DFT results

RhPd (R-3m) was studied in optB86b-vdW, where its crystallographic density D_x equals 12.12 g/cm3, its E_hull (compound itself excluded from the hull) equals 33 meV/atom and its density of states at the Fermi level equals 1.88 per eV per atom.
Within r2SCAN+rVV10, Li2Sr2Zn (C2/c) is found to have a crystallographic density D_x of 2.76 g/cm3, an E_hull (compound itself excluded from the hull) of 30 meV/atom, an E_coh per atom of 1.81 eV atom⁻¹ and a density of states at the Fermi level of 0.83 per eV per atom.
Within r2SCAN+U, Cu5(SeO3)4Cl2 (P2_1/c) is found to have a crystallographic density D_x of 4.32 g/cm3 and an E_hull (compound itself excluded from the hull) of -2 meV/atom.
Ba3In2Te2S4 (Imm2) was studied in r2SCAN, where its crystallographic density D_x equals 4.63 g/cm3, its E_hull (compound itself excluded from the hull) equals 39 meV/atom and its E_coh per atom equals 4.09 eV atom⁻¹.
Within r2SCAN, Li2NiO3 (C2/m) is found to have a crystallographic density D_x of 4.24 g/cm3, an E_hull (compound itself excluded from the hull) of -71 meV/atom and an E_coh per atom of 4.39 eV atom⁻¹.
Sc6ZnTe2 (P-62m) was studied in LDA, where its crystallographic density D_x equals 5.25 g/cm3, its E_hull (compound itself excluded from the hull) equals 0 meV/atom and its density of states at the Fermi level equals 1.08 per eV per atom.
Li4Sm3Ge4 (Immm) was studied in r2SCAN, where its crystallographic density D_x equals 5.93 g/cm3, its E_hull (compound itself excluded from the hull) equals -9 meV/atom and its density of states at the Fermi level equals 0.23 per eV per atom.
Within r2SCAN, TlFe2Cl6 (C2/c) is found to have a crystallographic density D_x of 3.13 g/cm3, an E_hull (compound itself excluded from the hull) of 46 meV/atom and an E_coh per atom of 3.25 eV atom⁻¹.
Sc3AgGa2 (P-3m1) was studied in r2SCAN, where its crystallographic density D_x equals 5.52 g/cm3, its E_hull (compound itself excluded from the hull) equals 28 meV/atom, its E_coh per atom equals 3.98 eV atom⁻¹ and its density of states at the Fermi level equals 0.61 per eV per atom.
HgGeN2 (Pna2_1) was studied in r2SCAN, where its crystallographic density D_x equals 9.25 g/cm3, its E_hull (compound itself excluded from the hull) equals 382 meV/atom and its E_coh per atom equals 3.20 eV atom⁻¹.
filled skutterudite SrFe4As12 was studied in r2SCAN, where its crystallographic density D_x equals 6.92 g/cm3, its E_hull (compound itself excluded from the hull) equals 7 meV/atom, its E_coh per atom equals 3.49 eV atom⁻¹ and its density of states at the Fermi level equals 0.10 per eV per atom.
Within r2SCAN, Hf5Si3N (P6_3/mcm) is found to have a crystallographic density D_x of 11.32 g/cm3, an E_hull (compound itself excluded from the hull) of -16 meV/atom, an E_coh per atom of 6.77 eV atom⁻¹ and a density of states at the Fermi level of 0.30 per eV per atom.
Ni3PtGa4 (R3) was studied in r2SCAN, where its crystallographic density D_x equals 10.38 g/cm3, its E_hull (compound itself excluded from the hull) equals 16 meV/atom, its E_coh per atom equals 4.34 eV atom⁻¹ and its density of states at the Fermi level equals 0.29 per eV per atom.
AgIn5Te8 (P-42m) was studied in r2SCAN, where its crystallographic density D_x equals 5.61 g/cm3, its E_hull (compound itself excluded from the hull) equals -3 meV/atom and its E_coh per atom equals 2.79 eV atom⁻¹.
Within r2SCAN+rVV10, BSe (R-3m) is found to have a crystallographic density D_x of 4.58 g/cm3, an E_hull (compound itself excluded from the hull) of 12 meV/atom and an E_coh per atom of 4.71 eV atom⁻¹.
Ag2CdSiTe3Se (Cm) was studied in r2SCAN+rVV10, where its crystallographic density D_x equals 5.77 g/cm3, its E_hull (compound itself excluded from the hull) equals 41 meV/atom and its E_coh per atom equals 3.07 eV atom⁻¹.
GaAl4Sb5 (Imm2) was studied in r2SCAN+rVV10, where its crystallographic density D_x equals 4.50 g/cm3, its E_hull (compound itself excluded from the hull) equals 0 meV/atom and its E_coh per atom equals 3.42 eV atom⁻¹.
Li2B2S5 (C2/c) was studied in r2SCAN+rVV10, where its crystallographic density D_x equals 2.38 g/cm3, its E_hull (compound itself excluded from the hull) equals -20 meV/atom and its E_coh per atom equals 4.32 eV atom⁻¹.
ZrPd8In7 (Pm-3m) was studied in r2SCAN, where its crystallographic density D_x equals 10.29 g/cm3, its E_hull (compound itself excluded from the hull) equals 33 meV/atom, its E_coh per atom equals 4.05 eV atom⁻¹ and its density of states at the Fermi level equals 0.38 per eV per atom.
CaY2O4 (Fd-3m) was studied in r2SCAN, where its crystallographic density D_x equals 4.23 g/cm3, its E_hull (compound itself excluded from the hull) equals 57 meV/atom and its E_coh per atom equals 6.73 eV atom⁻¹.
Y2Ni2Hg (Cmmm) was studied in r2SCAN, where its crystallographic density D_x equals 8.26 g/cm3, its E_hull (compound itself excluded from the hull) equals -27 meV/atom, its E_coh per atom equals 4.09 eV atom⁻¹ and its density of states at the Fermi level equals 0.64 per eV per atom.
Within r2SCAN+rVV10, LaMoO4 (C2/c) is found to have a crystallographic density D_x of 6.08 g/cm3, an E_hull (compound itself excluded from the hull) of 31 meV/atom and an E_coh per atom of 6.53 eV atom⁻¹.
Within optB86b-vdW, NaHf3Te6 (P-3m1) is found to have a crystallographic density D_x of 7.61 g/cm3, an E_hull (compound itself excluded from the hull) of 0 meV/atom and a density of states at the Fermi level of 0.34 per eV per atom.
Within optB86b-vdW, Ba4O3 (Pm-3m) is found to have a crystallographic density D_x of 5.84 g/cm3, an E_hull (compound itself excluded from the hull) of 63 meV/atom and a density of states at the Fermi level of 0.34 per eV per atom.